DFT results

tetragonal AlB2N2P (space group No. 119), -1.5% strain applied along the [110] axis by HSE06 → calculated band gap 2.03 eV
orthorhombic Co2MnGd2 (space group No. 71) by PBEsol+DMFT (remark: not the ground state; 4f levels left out) → calculated band gap 0.00 eV
rhombohedral In4NPAs2 (space group No. 160), under uniaxial strain of +2% in the [1-100] direction, other dimensions fixed by HISS → calculated band gap 0.00 eV
Ruddlesden-Popper Ba2SnO4 (space group I4/mmm) by sX-LDA → calculated band gap 4.14 eV
orthorhombic Au2KRbSeS (space group No. 38) by rSCAN → calculated band gap 2.21 eV
tetragonal Pd8TeS (space group No. 81), biaxially strained by -0.8% in the (001) plane by r2SCAN → calculated band gap 0.00 eV
rhombohedral Sr3GeN3 (space group No. 148), same cell size and shape as Ca3GeN3 by HLE17 → calculated band gap 0.93 eV
triclinic InTlSr2BrCl5 (space group No. 1) by GW (G0W0 from PBE) → calculated band gap 5.58 eV